Crystal & Space group & Theory & Result \\
\hline
In$_{2}$Sn & I4/mmm, no. 139 & r2SCAN meta-GGA & σ$_{abs}$/V for a small spherical nanoparticle in water at λ = 400–700 nm 3.9 μm²/μm³; σ$_{abs}$/V for a small spherical nanoparticle in water at λ = 700–1350 nm 1.0 μm²/μm³ \\
YMg$_{2}$Zn$_{4}$ & Immm, no. 71 & r2SCAN meta-GGA & C11 67.1 GPa; C12 44.3 GPa; C13 43.0 GPa; C22 142 GPa; C23 24.7 GPa; C33 141 GPa \\